When an O atom (bonded to 2 In, 1 Ga and 1 Zn at 1.88 to 2.36 Å) in reduced-density amorphous InGaZnO4 (ρ = 4.75 g cm⁻³) (melt-quench model no. 1, without defects) is calculated with HSE06 on r²SCAN geometries (remark: such values missed their lab check; a learned potential made the glass), the nuclear quadrupole coupling constant C_Q of ¹⁷O is 4.39 MHz.